cubic Ca-Pd-Bi compound CaPdBi (space group F-43m), (110) slab, 11.8 Å slab; optB88-vdW; work function 3.56 eV
LaCu3Ge2 (space group P63/mmc), (10-10) surface, 10.6 Å film; DFT-PBEsol; work function 4.36 eV
cubic Dy-Ag-Cu compound DyAgCu4 (space group F-43m); SCAN+rVV10; largest spin moment on one atom 4.675 μB
monoclinic magnesium tin zinc oxide MgSn4ZnO6 (space group Cm); rVV10 (remark: without LO-TO splitting); highest zone-center phonon frequency 562 cm⁻¹
AgC2N3 (space group Pnma), As substituting for C (site 2 of 2), 1 in 16; DFT-HSE06 (remark: doubtful); calculated widest gap near the Fermi level 1.505 eV
orthorhombic titanium aluminum carbide Ti3AlC (space group Cmcm), V_Ti⁰ defect (15-fold site), simulation box of 30 atoms; MS-PBEl; density of states within about 0.4 eV of the Fermi level 0.703 states/eV per atom
orthorhombic ScSbTe3 (space group Pnma); DFT-PBEsol; transverse speed of sound in a polycrystal 1.554 km/s; elastic Debye temperature 164.5 K
tetragonal Co-Pt compound Co5Pt4 (space group I4/mmm); DFT-HSE06 (remark: doubtful: the cells may be in different spin or electronic states, so their differences needn't come from the stated change); density of states within about 0.2 eV of the Fermi level 0.244 states/eV per atom; spin polarisation near the Fermi level -22.59 %
monoclinic ZrSi2O6 (space group C2/c); DFT-HSE06; calculated widest gap near the Fermi level 6.863 eV; calculated gap between filled and empty levels 6.863 eV
LiAgIn4Se6I2 (space group P1); PBEsol+D3(BJ) (remark: doubtful); hole mass (harmonic mean over directions) 0.454 m_e
monoclinic TiMo3STe7 (space group Pm), Cl_Te defect (site 1 of 7), substitution level 1/14; PET-MAD-S 1.6 (machine-learned potential) (remark: doubtful: it includes the strain energy of another functional's geometry); substitution energy -0.15 eV
rhombohedral gold tin antimonide AuSn2Sb (space group R-3m), (11-20) slab, 6.3 Å slab; DFT-HSE06; work function 4.27 eV
rhombohedral silver lead manganese chloride Ag2PbMnCl6 (space group R-3), V_Ag⁰ defect, simulation box of 30 atoms; GAM; net spin moment of the cell 14 μB; largest spin moment on one atom 4.505 μB
Ba6AgN (space group R-3), neutral B interstitial, 32-atom cell; DFT-r2SCAN; density of states within about 0.4 eV of the Fermi level 1.049 states/eV per atom
Nb2MoCo (space group Fm-3m), (110) surface, 8.8 Å film; DFT (LDA) (remark: doubtful: it includes the strain energy of another functional's geometry); surface energy 2.77 J/m²
triclinic In3Ga5P2As6 (space group P1), Be_Ga defect (site 1 of 5), substitution level 1/10; DFT-HSE06; calculated widest gap near the Fermi level 0.912 eV; calculated gap between filled and empty levels 0.000 eV